formula & space group & case & functional & V/N [Å³ per atom] \\
\hline
SnPbGe$_2$ & P$\bar{4}$m2 & -1.5% biaxial strain in the (110) plane & r2SCAN & 30 \\
BaSrCuO$_3$ & Imm2 & -0.75% biaxial strain in the (001) plane & SevenNet-l3i5 (machine-learned potential) & 16 \\